GGA-PBEsol run on (2×1) Si(001) with H termination everywhere else, band of the umbrella of SiH3 bonded to Ge (2 modes per cell) at the reacting site after the step Si2H6(g) → SiH3* + SiH3* (at neighbouring atoms of two dimers in one row (bare Ge and bare Ge)), 2.4 nm² cell (remark: the product may have lower forms) finished: intensity-weighted average harmonic wavenumber = 811 1/cm